Within r2SCAN, against HSE06's band edges, interstitial H in HgInAlSiAs₄ (I4̄, #82) is found to have a donor energy level below the bottom of the conduction band of 0.07 eV, an EA − EV of 1.00 eV, a deepest defect level measured from the nearest band edge of 0.07 eV and a formation energy of H_i⁺ at the VBM of 0.73 eV.
Within r2SCAN, against HSE06's band edges, interstitial H in Mg31Zn8RuO40 (Cmmm) is found to have a donor energy level below the bottom of the conduction band of 1.16 eV, a deepest defect level measured from the nearest band edge of 1.16 eV, an EA − EV of 1.87 eV and a formation energy of H_i⁺ at the VBM of 1.75 eV.
Within r2SCAN, against HSE06's band edges, interstitial Cu in X1-Lu₂SiO₅ is found to have a donor energy level below the bottom of the conduction band of 1.48 eV, an EA − EV of 4.87 eV and a deepest defect level measured from the nearest band edge of 1.80 eV.
Interstitial H in CdInPS (R3m) was studied in a hydrogen-like model (on r2SCAN's band mass) (remark: a hydrogen-like estimate), where its donor energy level below the bottom of the conduction band equals 0.01 eV and its deepest defect level measured from the nearest band edge equals 0.01 eV.
Within r2SCAN, against HSE06's band edges, interstitial H in Zr2ON2 (C2/m) is found to have a donor energy level below the bottom of the conduction band of 0.57 eV, a deepest defect level measured from the nearest band edge of 0.57 eV, an EA − EV of 2.32 eV and a formation energy of H_i⁺ at the VBM of -0.89 eV.
Interstitial H in Al2SbP (I-42d) was studied in r2SCAN, against HSE06's band edges, where its donor energy level below the bottom of the conduction band equals 1.01 eV, its EA − EV equals 0.80 eV, its deepest defect level measured from the nearest band edge equals 0.80 eV and its formation energy of H_i⁺ at the VBM equals 1.03 eV.
Within r2SCAN, against HSE06's band edges, a P substitutional on S in CuGaSnSeS₃ (P1, #1) is found to have a donor energy level below the bottom of the conduction band of 1.61 eV, an EA − EV of 1.02 eV and a deepest defect level measured from the nearest band edge of 0.88 eV.
Interstitial H in Cu₂ZnSiTe₄ (Pc, #7) was studied in r2SCAN, against HSE06's band edges, where its donor energy level below the bottom of the conduction band equals 1.00 eV, its EA − EV equals 0.34 eV, its deepest defect level measured from the nearest band edge equals 0.34 eV and its formation energy of H_i⁺ at the VBM equals 1.44 eV.
Interstitial H in Cd3BeTe4 (P63mc) was studied in r2SCAN+rVV10, against HSE06's band edges, where its donor energy level below the bottom of the conduction band equals 1.23 eV, its EA − EV equals 0.83 eV, its deepest defect level measured from the nearest band edge equals 0.83 eV and its formation energy of H_i⁺ at the VBM equals 1.16 eV.
An In substitutional on Sn in PbSn₂I₆ (P3̄1m, #162) was studied in r2SCAN+rVV10, against HSE06's band edges (remark: relaxed again to a c axis 8% shorter than its try's), where its donor energy level below the bottom of the conduction band equals 1.41 eV, its EA − EV equals 0.98 eV, its deepest defect level measured from the nearest band edge equals 0.98 eV, its acceptor PL peak energy equals 0.77 eV and its classical barrier for nonradiative carrier capture equals 0.23 eV.
Interstitial Cl in Mg₃WO₆ (Ia3̄, #206) was studied in r2SCAN, against HSE06's band edges, where its donor energy level below the bottom of the conduction band equals 3.25 eV and its EA − EV equals 1.67 eV.
Within r2SCAN, against HSE06's band edges, interstitial H in kesterite Ag₂ZnSiSe₄ is found to have a donor energy level below the bottom of the conduction band of 0.69 eV, a deepest defect level measured from the nearest band edge of 0.69 eV, an EA − EV of 1.29 eV and a formation energy of H_i⁺ at the VBM of 0.61 eV.
Interstitial Co in fergusonite YNbO₄ was studied in r2SCAN, against HSE06's band edges, where its donor energy level below the bottom of the conduction band equals 0.71 eV, its EA − EV equals 5.00 eV and its deepest defect level measured from the nearest band edge equals 2.51 eV.
A Na substitutional on Cd in CsCdInS₃ (C2/c, #15) was studied in r2SCAN+rVV10, against HSE06's band edges, where its donor energy level below the bottom of the conduction band equals 2.13 eV, its dopant acceptor level above the VBM equals 0.87 eV and its deepest defect level measured from the nearest band edge equals 0.87 eV.
Interstitial H in CuBe₂GaTe₄ (Pmn2₁, #31) was studied in r2SCAN+rVV10, against HSE06's band edges, where its donor energy level below the bottom of the conduction band equals 1.07 eV, its EA − EV equals 0.54 eV, its deepest defect level measured from the nearest band edge equals 0.54 eV and its formation energy of H_i⁺ at the VBM equals 1.52 eV.
Interstitial H in ordered In₀.₅Al₀.₅Sb (I4̄2d, #122) was studied in r2SCAN, against HSE06's band edges, where its donor energy level below the bottom of the conduction band equals 0.65 eV, its EA − EV equals 0.59 eV, its deepest defect level measured from the nearest band edge equals 0.59 eV and its formation energy of H_i⁺ at the VBM equals 1.35 eV.
Within r2SCAN+rVV10, against HSE06's band edges, interstitial H in MgAl₂GeAs₄ (I4̄2m, #121) is found to have a donor energy level below the bottom of the conduction band of 0.81 eV, an EA − EV of 1.03 eV, a deepest defect level measured from the nearest band edge of 0.81 eV and a formation energy of H_i⁺ at the VBM of 0.89 eV.
A N substitutional on O in beta-Li₃AsO₄ was studied in r2SCAN+rVV10, against HSE06's band edges, where its donor energy level below the bottom of the conduction band equals 5.01 eV, its EA − EV equals 3.53 eV, its deepest defect level measured from the nearest band edge equals 3.02 eV, its acceptor PL peak energy equals 2.36 eV and its classical barrier for nonradiative carrier capture equals 1.19 eV.
Within r2SCAN+rVV10, against HSE06's band edges, interstitial H in alpha-GeSe (Pnma) is found to have a donor energy level below the bottom of the conduction band of 0.49 eV, an EA − EV of 0.87 eV, a deepest defect level measured from the nearest band edge of 0.49 eV and a formation energy of H_i⁺ at the VBM of 0.70 eV.
N on O's site in CaGeO3 (I41/a) was studied in r2SCAN, against HSE06's band edges, where its donor energy level below the bottom of the conduction band equals 2.98 eV, its N defect level depth (deepest level) equals 2.09 eV and its EA − EV equals 2.48 eV.
Within r2SCAN, against HSE06's band edges, interstitial H in In₆S₇ (P2₁/m, #11) is found to have a donor energy level below the bottom of the conduction band of 0.12 eV, a deepest defect level measured from the nearest band edge of 0.12 eV and a formation energy of H_i⁺ at the VBM of 0.94 eV.
Interstitial Na in BaLaRhTiO₆ (P2₁/m, #11) was studied in r2SCAN, against HSE06's band edges, where its donor energy level below the bottom of the conduction band equals 0.38 eV and its deepest defect level measured from the nearest band edge equals 0.38 eV.
Within r2SCAN, against HSE06's band edges, a N substitutional on O in PbNdMgTaO₆ (R3, #146) (remark: 4f levels left out) is found to have a donor energy level below the bottom of the conduction band of 3.47 eV, an EA − EV of 1.23 eV and a N defect level depth (deepest level) of 1.23 eV.
Interstitial H in LaOSe (Cmce, #64) was studied in r2SCAN, against HSE06's band edges, where its donor energy level below the bottom of the conduction band equals 0.88 eV, its EA − EV equals 0.52 eV, its deepest defect level measured from the nearest band edge equals 0.52 eV and its formation energy of H_i⁺ at the VBM equals 1.40 eV.